Relaxed structures from a DFT study of interstitial Mn in Ga7AlAs8 (F-43m)

They can include metastable forms and reference structures, such as a clean host or a free molecule. Learned potentials proposed many of the starting structures, and made any amorphous part.

A periodic cell (Al4As32Ga28Mn, charge +3, atomic moments summing to 2.3 μB), relaxed in r2SCAN with forces of up to 0.19 eV/Å left:
65
Lattice="0 11.3396 0 -11.3396 0 0 0 0 11.3396" pbc="T T T"
Al -5.653 0.006 0.015
Ga -8.495 2.839 0.008
Al -11.328 5.682 0.016
As -7.093 1.404 1.412
As -1.4 1.415 1.443
As -9.928 4.243 1.413
As -4.226 4.204 1.409
As -7.125 7.11 1.407
As -1.406 7.107 1.413
As -9.919 9.934 1.443
As -4.227 9.93 1.412
Ga -8.497 0.015 2.846
Ga -2.829 0.007 2.84
Ga -5.652 2.748 2.822
Ga -11.319 2.838 2.845
Ga -8.579 5.681 2.822
Mn -5.651 5.682 2.831
Ga -2.748 5.684 2.84
Ga -11.327 8.505 2.839
Ga -5.649 8.588 2.84
As -1.386 9.948 4.24
As -9.916 1.419 4.262
As -4.237 1.409 4.279
As -1.403 4.242 4.275
As -7.059 4.271 4.266
As -9.924 7.096 4.276
As -4.252 7.083 4.321
As -7.091 9.932 4.275
Al -11.32 0.012 5.686
Ga -5.661 0.007 5.682
Ga -8.519 2.816 5.705
Ga -2.823 2.837 5.685
Ga -11.328 5.673 5.681
Ga -8.497 8.511 5.683
Ga -2.741 8.59 5.72
Al -5.655 5.682 5.783
As -7.071 1.421 7.1
As -1.402 1.425 7.094
As -4.232 4.237 7.116
As -9.915 4.264 7.099
As -7.099 7.106 7.118
As -1.406 7.081 7.104
As -9.908 9.93 7.095
As -4.251 9.928 7.101
Ga -8.499 0.013 8.504
Ga -2.806 0.016 8.503
Ga -11.322 2.836 8.504
Ga -5.653 2.831 8.511
Ga -8.502 5.68 8.51
Ga -2.83 5.675 8.509
Ga -11.317 8.527 8.505
Ga -5.657 8.506 8.508
As -9.91 1.425 9.933
As -4.247 1.415 9.934
As -7.094 4.239 9.919
As -1.382 4.285 9.912
As -9.918 7.085 9.934
As -4.233 7.101 9.931
As -1.405 9.929 9.926
As -7.05 9.951 9.911
Ga -11.324 0.01 11.329
Ga -2.728 2.791 11.259
Ga -5.663 5.669 11.267
Ga -2.815 8.52 11.337
Ga -8.542 8.605 11.258

A periodic cell (Al4As32Ga28Mn, charge +3, atomic moments summing to 3.8 μB), relaxed in r2SCAN:
65
Lattice="0 11.3396 0 -11.3396 0 0 0 0 11.3396" pbc="T T T"
Al -5.657 0.01 0.013
Ga -8.496 2.838 0.007
Al -11.325 5.676 0.012
Ga -2.81 8.522 -0.001
As -7.094 1.408 1.411
As -1.396 1.411 1.432
As -9.926 4.24 1.412
As -4.21 4.216 1.389
As -7.119 7.124 1.389
As -1.392 7.112 1.405
As -9.922 9.937 1.431
As -4.222 9.941 1.404
Ga -8.495 0.014 2.845
Ga -2.819 0.012 2.842
Ga -11.319 2.839 2.846
Ga -5.658 2.758 2.839
Ga -8.577 5.676 2.84
Mn -5.64 5.695 2.826
Ga -2.719 5.689 2.846
Ga -11.322 8.516 2.842
Ga -5.643 8.614 2.845
As -1.39 9.945 4.242
As -9.927 1.406 4.254
As -4.232 1.408 4.272
As -7.109 4.225 4.29
As -1.399 4.236 4.272
As -9.926 7.103 4.272
As -4.214 7.119 4.303
As -7.097 9.934 4.271
Al -11.326 0.008 5.697
Ga -5.657 0.01 5.679
Ga -8.56 2.774 5.746
Ga -2.82 2.838 5.689
Ga -11.324 5.677 5.679
Ga -8.496 8.515 5.689
Al -5.659 5.675 5.763
Ga -2.73 8.603 5.753
As -7.069 1.41 7.103
As -1.409 1.423 7.094
As -4.232 4.243 7.107
As -9.923 4.265 7.102
As -7.092 7.103 7.107
As -1.398 7.079 7.102
As -9.911 9.925 7.094
As -4.255 9.935 7.101
Ga -8.502 0.009 8.512
Ga -2.81 0.017 8.513
Ga -11.325 2.833 8.512
Ga -5.65 2.84 8.514
Ga -8.493 5.683 8.514
Ga -2.822 5.676 8.511
Ga -11.316 8.523 8.514
Ga -5.658 8.512 8.511
As -9.914 1.421 9.929
As -4.255 1.41 9.923
As -7.096 4.238 9.912
As -1.391 4.273 9.912
As -9.924 7.078 9.923
As -4.227 7.107 9.916
As -7.06 9.944 9.912
As -1.406 9.928 9.921
Ga -11.324 0.01 11.338
Ga -2.735 2.774 11.265
Ga -5.657 5.677 11.254
Ga -8.558 8.597 11.263

A periodic cell (Al4As32Ga28Mn, charge +1, atomic moments summing to 3.7 μB), relaxed in r2SCAN with forces of up to 0.14 eV/Å left:
65
Lattice="0 11.3396 0 -11.3396 0 0 0 0 11.3396" pbc="T T T"
Ga -8.5 2.826 0.044
Ga -5.656 5.652 0.016
Ga -8.495 8.498 0.037
Ga -2.825 8.496 0.045
Ga -0.001 11.338 0.015
As -7.077 1.375 1.404
As -1.418 1.418 1.417
As -4.238 4.236 1.424
As -9.918 4.264 1.415
As -7.074 7.073 1.423
As -1.384 7.074 1.412
As -9.919 9.918 1.422
As -4.273 9.916 1.409
Ga -11.335 2.842 2.826
Ga -5.656 2.794 2.815
Ga -8.501 5.667 2.832
Ga -2.804 5.657 2.826
Ga -11.324 8.49 2.831
Ga -5.666 8.498 2.839
Ga -8.495 11.326 2.838
Ga -2.848 11.338 2.814
As -9.911 1.423 4.228
As -7.086 4.218 4.212
As -4.228 7.079 4.226
As -1.432 9.903 4.214
As -4.247 1.401 4.255
As -1.405 4.244 4.258
As -9.915 7.075 4.254
As -7.086 9.907 4.262
Al -0.067 0.052 5.57
Al -5.595 5.58 5.567
Ga -8.496 2.828 5.654
Ga -2.828 2.824 5.668
Ga -11.329 5.664 5.671
Ga -8.504 8.483 5.651
Ga -2.826 8.495 5.655
Ga -5.667 11.326 5.666
As -7.075 1.422 7.074
As -1.413 1.417 7.076
As -9.911 4.235 7.081
As -4.234 4.237 7.077
As -6.899 6.932 7.101
As -1.416 7.082 7.082
As -4.23 9.918 7.073
As -10.053 10.086 7.101
Mn -8.557 8.426 8.135
Ga -2.823 0.001 8.495
Ga -8.548 0.108 8.509
Ga -11.335 2.825 8.496
Ga -5.652 2.829 8.496
Ga -8.432 5.558 8.506
Ga -2.827 5.658 8.496
Ga -5.536 8.438 8.508
Ga -0.087 8.556 8.508
As -4.25 1.402 9.906
As -1.421 4.232 9.902
As -9.911 7.075 9.902
As -7.097 9.888 9.859
As -9.937 1.448 9.971
As -7.058 4.202 9.968
As -4.2 7.053 9.975
As -1.446 9.933 9.965
Ga -2.836 2.822 11.332
Al -0.02 5.629 11.33
Al -5.659 11.329 11.313

A periodic cell (Al4As32Ga28Mn, charge -1, atomic moments summing to 2.6 μB), relaxed in r2SCAN with forces of up to 0.14 eV/Å left:
65
Lattice="0 11.3396 0 -11.3396 0 0 0 0 11.3396" pbc="T T T"
Al -5.641 0.01 0
Ga -0.02 0.015 0.01
Ga -8.501 2.85 0.01
Ga -2.853 8.493 0.015
Ga -8.527 8.573 0.084
As -7.091 1.392 1.393
As -1.425 1.435 1.426
As -4.259 4.246 1.421
As -9.906 4.272 1.421
As -7.083 7.109 1.413
As -1.396 7.086 1.385
As -4.261 9.92 1.431
As -9.965 9.96 1.465
Ga -2.84 0.006 2.841
Ga -11.336 2.85 2.836
Ga -5.674 2.78 2.815
Ga -8.501 5.695 2.833
Ga -2.807 5.662 2.803
Ga -0.036 8.497 2.845
Ga -8.501 0.003 2.858
Ga -5.687 8.504 2.863
As -7.078 4.225 4.199
As -9.95 7.082 4.238
As -4.214 7.078 4.212
As -9.915 1.434 4.253
As -4.269 1.386 4.267
As -1.425 4.243 4.256
As -7.135 9.885 4.292
As -1.431 9.924 4.272
Al -5.542 5.54 5.55
Al -11.325 0.008 5.653
Ga -2.821 2.778 5.675
Ga -8.5 2.856 5.664
Ga -0.007 5.667 5.667
Ga -8.54 8.392 5.715
Ga -2.869 8.505 5.688
Ga -5.688 11.291 5.688
As -6.931 6.94 6.857
As -7.077 1.44 7.074
As -1.397 1.384 7.09
As -4.201 4.224 7.083
As -9.917 4.267 7.085
As -1.417 7.105 7.082
As -4.311 9.871 7.139
As -9.924 9.987 7.141
Ga -8.416 5.671 8.421
Ga -8.55 0.148 8.544
Ga -5.664 2.845 8.501
Ga -0.022 2.852 8.497
Ga -2.836 5.695 8.501
Mn -8.374 8.301 8.464
Ga -5.77 8.368 8.52
Ga -0.084 8.562 8.525
Ga -2.875 11.337 8.498
As -4.252 1.433 9.92
As -7.076 4.261 9.908
As -1.421 4.278 9.91
As -4.252 7.085 9.928
As -9.945 7.167 9.939
As -7.152 10.026 9.949
As -1.468 9.96 9.95
As -9.972 1.486 9.96
Ga -2.833 2.853 11.336
Al -11.324 5.657 11.331
Ga -5.669 5.67 11.338

A periodic cell (Al4As32Ga28Mn, charge -1, atomic moments summing to 3.8 μB), relaxed in r2SCAN with forces of up to 0.11 eV/Å left:
65
Lattice="0 11.3396 0 -11.3396 0 0 0 0 11.3396" pbc="T T T"
Ga -0.015 0.008 0.004
Ga -2.835 2.844 0.008
Al -11.338 5.644 0.012
Al -5.603 0.047 0.054
Ga -8.51 8.551 0.092
As -7.086 1.425 1.407
As -1.418 1.427 1.42
As -9.905 4.249 1.411
As -4.255 4.252 1.419
As -7.072 7.098 1.414
As -1.418 7.083 1.386
As -9.961 9.946 1.449
As -4.229 9.914 1.426
Ga -8.51 0.015 2.831
Ga -11.337 2.83 2.837
Ga -5.68 2.822 2.836
Ga -8.498 5.675 2.826
Ga -2.828 5.662 2.821
Ga -5.665 8.495 2.839
Ga -0.055 8.505 2.835
Ga -2.826 0 2.852
As -7.088 4.244 4.234
As -1.413 4.248 4.241
As -9.964 7.078 4.208
As -4.233 7.083 4.231
As -7.073 9.943 4.221
As -9.919 1.419 4.256
As -4.257 1.407 4.257
As -1.432 9.918 4.289
Al -5.593 5.59 5.6
Ga -8.496 8.467 5.551
Ga -8.512 2.841 5.666
Ga -2.822 2.811 5.663
Ga -0.011 5.663 5.665
Ga -2.884 8.502 5.697
Al -11.327 11.333 5.667
Ga -5.674 11.322 5.687
As -7.079 6.98 6.881
As -7.078 1.437 7.072
As -1.421 1.381 7.083
As -9.939 4.248 7.078
As -4.225 4.234 7.091
As -1.431 7.089 7.066
As -9.887 9.901 7.096
As -4.322 9.879 7.133
Ga -8.507 0.094 8.538
Ga -5.667 2.826 8.509
Ga -0.042 2.839 8.495
Ga -8.468 5.632 8.458
Ga -2.836 5.677 8.507
Ga -0.081 8.507 8.511
Ga -2.881 11.321 8.502
Mn -8.315 8.379 8.612
Ga -5.791 8.426 8.56
As -4.239 1.434 9.922
As -9.963 1.454 9.924
As -7.067 4.258 9.901
As -1.421 4.269 9.92
As -9.94 7.118 9.928
As -4.258 7.086 9.915
As -1.436 9.95 9.919
As -7.116 10.081 10.036
Ga -8.496 2.839 11.32
Ga -5.667 5.667 11.338
Ga -2.838 8.499 11.322

A periodic cell (Al4As32Ga28Mn, charge +5), relaxed in r2SCAN with forces of up to 0.10 eV/Å left:
65
Lattice="0 11.3396 0 -11.3396 0 0 0 0 11.3396" pbc="T T T"
Al -5.59 0.06 0.034
Ga -8.5 2.826 0.002
Ga -2.821 2.832 0.004
Ga -5.664 5.645 0.003
Al -0.022 5.625 0.021
Ga -2.823 8.492 0.003
Ga -0.005 11.328 0.005
Ga -8.446 8.537 0.117
As -7.096 1.404 1.407
As -1.415 1.402 1.412
As -9.919 4.231 1.415
As -4.25 4.238 1.411
As -7.07 7.045 1.43
As -1.417 7.07 1.413
As -9.94 9.917 1.425
As -4.249 9.892 1.408
Ga -8.501 0.003 2.818
Ga -2.825 0.007 2.821
Ga -5.644 2.829 2.822
Ga -0.005 2.832 2.821
Ga -8.5 5.645 2.824
Ga -2.822 5.647 2.82
Ga -5.651 8.491 2.822
Ga -0.005 8.493 2.821
As -9.903 1.412 4.235
As -4.24 1.412 4.238
As -7.098 4.238 4.245
As -1.415 4.239 4.247
As -9.947 7.045 4.238
As -4.24 7.087 4.235
As -7.058 9.935 4.227
As -1.414 9.892 4.244
Ga -8.486 8.501 5.523
Ga -5.642 0.007 5.64
Al -0.036 0.059 5.585
Ga -8.501 2.828 5.649
Ga -2.825 2.83 5.642
Al -5.59 5.614 5.585
Ga -2.826 8.491 5.648
Ga -0.004 5.644 5.663
As -7.058 1.416 7.055
As -1.41 1.402 7.092
As -9.941 4.219 7.072
As -4.25 4.241 7.095
As -1.434 7.046 7.066
As -7.112 7.08 7.103
As -9.91 9.873 7.102
As -4.231 9.935 7.056
Ga -8.445 5.533 8.444
Ga -0.12 8.539 8.444
Ga -2.82 0.003 8.499
Ga -8.492 0.112 8.483
Ga -5.651 2.829 8.5
Ga -0.005 2.826 8.498
Ga -2.826 5.647 8.498
Mn -8.538 8.453 8.54
Ga -5.531 8.5 8.482
As -9.944 1.407 9.94
As -4.239 1.412 9.901
As -7.073 4.219 9.94
As -1.419 4.232 9.915
As -4.242 7.047 9.942
As -9.9 7.093 9.896
As -7.109 9.878 9.908
As -1.429 9.918 9.938

A periodic cell (Al4As32Ga28Mn, charge +5, atomic moments summing to 3.8 μB), relaxed in r2SCAN:
65
Lattice="0 11.3396 0 -11.3396 0 0 0 0 11.3396" pbc="T T T"
Ga -0.001 0.01 0.007
Ga -8.503 2.838 0.011
Ga -2.83 2.839 0
Ga -5.659 5.669 0.008
Ga -2.831 8.506 0.011
Al -5.614 0.055 0.059
Al -0.057 5.612 0.059
Ga -8.498 8.511 0.096
As -7.1 1.42 1.424
As -1.428 1.41 1.419
As -9.923 4.234 1.425
As -4.259 4.24 1.418
As -7.082 7.063 1.436
As -1.435 7.085 1.424
As -9.947 9.927 1.436
As -4.25 9.908 1.424
Ga -8.501 0.02 2.831
Ga -2.829 0.005 2.831
Ga -11.337 2.839 2.835
Ga -5.663 2.84 2.832
Ga -8.504 5.662 2.831
Ga -2.831 5.671 2.834
Ga -5.649 8.508 2.832
Ga -0.008 8.505 2.831
As -9.924 1.414 4.248
As -4.255 1.413 4.246
As -7.104 4.237 4.242
As -1.429 4.24 4.25
As -9.951 7.059 4.234
As -4.255 7.084 4.248
As -7.075 9.935 4.231
As -1.431 9.906 4.242
Al -0.06 0.056 5.608
Al -5.613 5.608 5.607
Ga -8.502 8.506 5.552
Ga -5.652 0.017 5.662
Ga -8.501 2.842 5.656
Ga -2.83 2.84 5.665
Ga -0.003 5.666 5.664
Ga -2.827 8.508 5.656
As -7.077 1.428 7.067
As -1.431 1.417 7.096
As -9.947 4.225 7.072
As -4.252 4.239 7.097
As -7.063 7.048 7.055
As -1.444 7.062 7.072
As -9.96 9.945 7.055
As -4.24 9.933 7.068
Ga -2.827 0.019 8.507
Ga -8.503 0.106 8.502
Ga -5.652 2.842 8.506
Ga -0.005 2.839 8.507
Ga -8.498 5.577 8.5
Ga -2.829 5.665 8.507
Mn -8.507 8.501 8.495
Ga -5.562 8.506 8.502
Ga -0.092 8.51 8.5
As -9.947 1.425 9.941
As -4.257 1.414 9.916
As -7.082 4.225 9.939
As -1.433 4.236 9.914
As -4.244 7.062 9.941
As -1.443 9.927 9.939
As -9.965 7.043 9.958
As -7.064 9.944 9.954

A periodic cell (Al4As32Ga28Mn, atomic moments summing to 3.1 μB), relaxed in r2SCAN:
65
Lattice="0 11.3396 0 -11.3396 0 0 0 0 11.3396" pbc="T T T"
Ga -8.497 2.826 0.037
Ga -5.653 5.655 0.005
Ga -2.818 8.5 0.026
Ga -8.491 8.49 0.066
As -7.085 1.37 1.414
As -1.412 1.413 1.405
As -4.238 4.235 1.415
As -9.918 4.266 1.407
As -7.056 7.075 1.43
As -1.388 7.077 1.407
As -9.919 9.925 1.423
As -4.273 9.913 1.406
Ga -11.335 2.84 2.816
Ga -5.662 2.801 2.812
Ga -8.501 5.669 2.825
Ga -2.81 5.66 2.82
Ga -11.325 8.49 2.827
Ga -2.848 11.338 2.806
Ga -5.672 8.502 2.859
Ga -8.497 11.304 2.861
As -9.917 1.423 4.223
As -4.255 1.397 4.249
As -7.087 4.226 4.22
As -1.413 4.238 4.247
As -9.916 7.076 4.246
As -4.229 7.076 4.227
As -1.43 9.909 4.215
As -7.124 9.863 4.305
Al -0.066 0.057 5.583
Al -5.61 5.601 5.59
Ga -8.503 2.82 5.653
Ga -2.837 2.822 5.668
Ga -11.33 5.663 5.654
Ga -2.833 8.494 5.65
Ga -5.675 11.307 5.658
Ga -8.569 8.437 5.764
As -7.058 1.428 7.064
As -1.415 1.425 7.078
As -9.903 4.243 7.067
As -4.235 4.246 7.076
As -6.91 6.968 7.102
As -1.412 7.089 7.059
As -4.223 9.924 7.073
As -10.015 10.114 7.073
Mn -8.638 8.372 8.28
Ga -0.035 8.542 8.446
Ga -8.525 0.101 8.491
Ga -11.323 2.832 8.488
Ga -5.644 2.829 8.497
Ga -8.44 5.578 8.49
Ga -2.821 5.671 8.486
Ga -5.552 8.455 8.5
Ga -2.813 11.337 8.5
As -4.243 1.401 9.91
As -7.058 4.21 9.95
As -1.414 4.24 9.896
As -9.887 7.076 9.932
As -7.097 9.891 9.877
As -1.414 9.913 9.928
As -9.923 1.444 9.953
As -4.204 7.063 9.959
Ga -2.829 2.825 11.326
Al -0.013 5.643 11.323
Ga -11.334 11.333 11.335
Al -5.665 11.329 11.312

A periodic cell (Al4As32Ga28Mn, charge +2, atomic moments summing to 4.5 μB), relaxed in r2SCAN:
65
Lattice="0 11.3396 0 -11.3396 0 0 0 0 11.3396" pbc="T T T"
Al -5.657 0.008 0.012
Ga -8.497 2.837 0.004
Al -11.326 5.675 0.011
As -7.089 1.412 1.412
As -1.393 1.415 1.434
As -9.922 4.245 1.414
As -4.199 4.221 1.386
As -7.112 7.134 1.387
As -1.39 7.112 1.408
As -9.918 9.941 1.433
As -4.221 9.943 1.408
Ga -8.495 0.01 2.844
Ga -2.821 0.009 2.84
Ga -11.323 2.838 2.845
Ga -5.655 2.759 2.838
Ga -8.574 5.679 2.839
Mn -5.65 5.682 2.829
Ga -2.729 5.681 2.842
Ga -11.325 8.514 2.839
Ga -5.652 8.604 2.842
As -1.391 9.943 4.245
As -9.926 1.407 4.257
As -4.228 1.412 4.274
As -7.109 4.224 4.301
As -1.394 4.242 4.275
As -9.923 7.106 4.274
As -4.213 7.12 4.306
As -7.093 9.939 4.275
Al -11.331 0.003 5.694
Ga -5.66 0.006 5.676
Ga -8.567 2.767 5.747
Ga -2.819 2.836 5.687
Ga -11.328 5.674 5.677
Ga -8.499 8.515 5.686
Ga -2.745 8.59 5.746
Al -5.662 5.672 5.762
As -7.066 1.412 7.104
As -1.404 1.425 7.096
As -4.227 4.245 7.108
As -9.921 4.268 7.105
As -7.089 7.107 7.108
As -1.394 7.085 7.102
As -9.909 9.929 7.096
As -4.25 9.941 7.103
Ga -8.503 0.007 8.511
Ga -2.814 0.011 8.51
Ga -11.328 2.832 8.511
Ga -5.654 2.838 8.51
Ga -8.496 5.68 8.511
Ga -2.821 5.677 8.507
Ga -11.323 8.52 8.51
Ga -5.658 8.513 8.508
As -9.91 1.424 9.931
As -4.253 1.41 9.922
As -7.09 4.243 9.915
As -1.39 4.276 9.916
As -9.924 7.082 9.923
As -4.223 7.111 9.916
As -7.058 9.945 9.916
As -1.401 9.932 9.925
Ga -11.327 0.007 11.336
Ga -2.742 2.767 11.261
Ga -5.657 5.677 11.253
Ga -2.812 8.521 11.338
Ga -8.565 8.592 11.261

A periodic cell (Al4As32Ga28Mn, charge +4, atomic moments summing to 1.4 μB), relaxed in r2SCAN with forces of up to 0.14 eV/Å left:
65
Lattice="0 11.3396 0 -11.3396 0 0 0 0 11.3396" pbc="T T T"
Al -5.663 0.003 0.016
Ga -8.499 2.837 0.01
Al -11.331 5.672 0.016
Ga -2.814 8.519 -0.001
As -7.099 1.402 1.413
As -9.93 4.238 1.414
As -4.242 4.226 1.434
As -7.105 7.092 1.432
As -1.396 7.113 1.408
As -9.924 9.935 1.449
As -4.22 9.938 1.406
As -1.399 1.41 1.45
Ga -8.499 0.015 2.847
Ga -2.828 0.007 2.844
Ga -5.662 2.726 2.839
Ga -11.317 2.835 2.847
Ga -8.605 5.674 2.841
Mn -5.606 5.729 2.78
Ga -2.705 5.688 2.843
Ga -11.328 8.508 2.843
Ga -5.642 8.628 2.842
As -7.05 4.284 4.225
As -1.39 9.944 4.239
As -9.912 1.421 4.263
As -4.232 1.402 4.281
As -1.399 4.234 4.281
As -9.933 7.103 4.281
As -4.245 7.087 4.294
As -7.098 9.935 4.28
Al -11.322 0.012 5.69
Ga -5.659 0.006 5.682
Ga -8.534 2.796 5.733
Ga -2.829 2.838 5.687
Ga -11.328 5.675 5.682
Ga -8.496 8.506 5.686
Al -5.662 5.673 5.77
Ga -2.721 8.613 5.754
As -7.066 1.417 7.103
As -1.407 1.427 7.091
As -4.234 4.243 7.111
As -9.916 4.267 7.101
As -7.092 7.101 7.111
As -1.4 7.075 7.109
As -9.907 9.926 7.091
As -4.258 9.933 7.109
Ga -8.504 0.01 8.505
Ga -2.799 0.018 8.507
Ga -11.325 2.832 8.505
Ga -5.65 2.838 8.509
Ga -8.497 5.683 8.508
Ga -2.829 5.672 8.508
Ga -11.315 8.534 8.507
Ga -5.664 8.506 8.508
As -9.911 1.424 9.93
As -4.264 1.407 9.929
As -7.098 4.237 9.92
As -1.394 4.278 9.915
As -9.926 7.07 9.929
As -4.224 7.109 9.92
As -7.058 9.94 9.916
As -1.406 9.927 9.928
Ga -2.721 2.756 11.245
Ga -5.653 5.677 11.234
Ga -8.577 8.611 11.246
Ga -11.324 0.011 11.325

A periodic cell (Al4As32Ga28Mn, charge +4, atomic moments summing to 3.2 μB), relaxed in r2SCAN:
65
Lattice="0 11.3396 0 -11.3396 0 0 0 0 11.3396" pbc="T T T"
Al -5.66 0.008 0.013
Ga -8.497 2.837 0.006
Al -11.325 5.674 0.013
Ga -2.812 8.521 0
As -7.094 1.409 1.415
As -1.396 1.412 1.443
As -9.924 4.24 1.416
As -4.212 4.21 1.4
As -7.123 7.12 1.4
As -1.394 7.11 1.409
As -9.922 9.937 1.442
As -4.223 9.94 1.409
Ga -8.495 0.017 2.842
Ga -2.822 0.009 2.841
Ga -11.315 2.839 2.843
Ga -5.659 2.754 2.839
Ga -8.581 5.676 2.84
Mn -5.625 5.708 2.804
Ga -2.715 5.683 2.841
Ga -11.325 8.513 2.841
Ga -5.649 8.618 2.841
As -1.39 9.945 4.244
As -9.921 1.412 4.261
As -4.232 1.408 4.277
As -7.101 4.233 4.287
As -1.398 4.235 4.28
As -9.926 7.104 4.277
As -4.221 7.111 4.311
As -7.098 9.935 4.279
Al -11.324 0.009 5.692
Ga -5.657 0.01 5.675
Ga -8.551 2.781 5.741
Ga -2.822 2.837 5.687
Ga -11.324 5.678 5.676
Ga -8.497 8.513 5.687
Ga -2.732 8.602 5.745
Al -5.664 5.671 5.763
As -7.066 1.412 7.107
As -1.408 1.423 7.098
As -4.231 4.243 7.11
As -9.921 4.266 7.105
As -7.092 7.104 7.111
As -1.399 7.079 7.106
As -9.91 9.926 7.098
As -4.255 9.935 7.106
Ga -8.501 0.01 8.507
Ga -2.808 0.016 8.507
Ga -11.325 2.834 8.506
Ga -5.649 2.84 8.508
Ga -8.495 5.685 8.507
Ga -2.823 5.674 8.506
Ga -11.318 8.525 8.507
Ga -5.66 8.512 8.506
As -9.914 1.421 9.932
As -4.257 1.409 9.927
As -7.097 4.237 9.918
As -1.391 4.275 9.915
As -9.925 7.077 9.927
As -4.226 7.108 9.918
As -7.06 9.943 9.915
As -1.407 9.927 9.928
Ga -5.656 5.676 11.24
Ga -11.324 0.01 11.331
Ga -2.727 2.765 11.25
Ga -8.567 8.604 11.251

A periodic cell (Al4As32Ga28Mn, charge +2, atomic moments summing to 4.4 μB), relaxed in r2SCAN:
65
Lattice="0 11.3396 0 -11.3396 0 0 0 0 11.3396" pbc="T T T"
Ga -8.504 2.833 0.001
Ga -5.677 5.673 0.001
Ga -2.838 8.503 0.003
Ga -11.336 11.331 0
Ga -2.834 2.831 0.09
Al -11.287 5.724 0.052
Al -5.742 11.272 0.061
As -7.1 1.422 1.423
As -1.403 1.398 1.429
As -9.914 4.247 1.415
As -4.268 4.264 1.427
As -7.089 7.088 1.411
As -1.422 7.095 1.418
As -9.922 9.92 1.411
As -4.249 9.912 1.42
Ga -11.327 2.834 2.825
Ga -5.679 2.833 2.828
Ga -8.503 5.677 2.825
Ga -2.835 5.679 2.825
Ga -11.332 8.507 2.828
Ga -5.675 8.5 2.83
Ga -8.51 11.333 2.832
Ga -2.838 11.329 2.828
As -9.922 1.42 4.245
As -4.273 1.398 4.23
As -7.096 4.245 4.238
As -1.395 4.272 4.224
As -9.918 7.091 4.242
As -4.249 7.086 4.243
As -7.088 9.921 4.243
As -1.425 9.917 4.24
Ga -2.832 2.838 5.553
Al -5.733 5.726 5.606
Al -11.29 11.284 5.611
Ga -8.503 2.832 5.654
Ga -11.33 5.679 5.652
Ga -8.503 8.508 5.655
Ga -2.837 8.505 5.652
Ga -5.676 11.33 5.658
As -4.282 4.284 7.043
As -7.101 1.399 7.065
As -1.392 1.392 7.052
As -9.904 4.272 7.059
As -7.096 7.094 7.086
As -1.396 7.107 7.059
As -9.916 9.918 7.085
As -4.268 9.904 7.068
Ga -11.233 2.837 8.496
Ga -5.764 2.835 8.498
Mn -2.858 2.834 8.514
Ga -8.505 5.679 8.499
Ga -2.832 5.776 8.492
Ga -11.327 8.505 8.498
Ga -5.679 8.504 8.499
Ga -2.833 11.24 8.5
Ga -8.504 11.332 8.498
As -9.907 1.397 9.935
As -7.104 4.268 9.933
As -1.386 4.282 9.943
As -9.921 7.088 9.913
As -4.271 7.1 9.932
As -7.099 9.912 9.909
As -1.403 9.9 9.934
As -4.298 1.366 9.961
Ga -8.508 8.501 11.338

A periodic cell (Al4As32Ga28Mn, charge +1, atomic moments summing to 3.7 μB), relaxed in r2SCAN with forces of up to 0.12 eV/Å left:
65
Lattice="0 11.3396 0 -11.3396 0 0 0 0 11.3396" pbc="T T T"
As -4.114 9.891 1.253
As -7.093 1.382 1.403
As -1.391 1.446 1.377
As -9.892 4.231 1.396
As -4.239 4.247 1.393
As -1.377 7.039 1.408
As -7.067 7.103 1.396
As -9.927 9.908 1.395
Ga -11.337 2.855 2.818
Ga -5.664 2.861 2.816
Ga -8.483 5.666 2.797
Ga -2.838 5.666 2.819
Ga -11.335 8.494 2.816
Ga -5.609 8.49 2.778
Ga -2.762 11.332 2.763
Ga -8.621 0.019 2.855
Mn -5.694 11.066 2.868
As -7.086 4.252 4.235
As -1.413 4.261 4.229
As -9.932 7.047 4.215
As -4.244 7.086 4.229
As -1.409 9.913 4.226
As -4.249 1.391 4.252
As -9.962 1.453 4.266
As -7.205 9.965 4.352
Al -5.657 5.66 5.639
Ga -2.832 8.506 5.64
Ga -8.504 2.848 5.657
Ga -2.77 2.837 5.675
Ga -0.003 5.664 5.665
Ga -8.545 8.392 5.698
Al -11.335 11.315 5.653
Ga -5.703 0.011 5.77
As -4.243 4.232 7.038
As -1.398 1.386 7.079
As -7.101 1.458 7.11
As -9.919 4.254 7.079
As -7.061 7.052 7.085
As -1.412 7.097 7.063
As -9.91 9.9 7.058
As -4.241 9.911 7.086
Ga -2.821 5.648 8.447
Ga -11.332 2.83 8.487
Ga -5.655 2.858 8.495
Ga -8.504 5.667 8.502
Ga -11.323 8.499 8.484
Ga -5.664 8.497 8.491
Ga -8.502 11.32 8.475
Ga -2.832 11.333 8.498
As -9.921 1.389 9.895
As -4.24 1.435 9.891
As -7.069 4.26 9.912
As -1.405 4.256 9.89
As -4.252 7.041 9.872
As -9.917 7.084 9.912
As -7.081 9.918 9.896
As -1.397 9.915 9.893
Ga -2.734 8.371 11.231
Ga -8.516 2.839 11.271
Ga -2.821 2.843 11.3
Al -11.309 5.639 11.315
Ga -5.663 5.67 11.335
Ga -8.493 8.504 11.315
Ga -11.337 11.329 11.324
Al -5.625 11.327 11.261
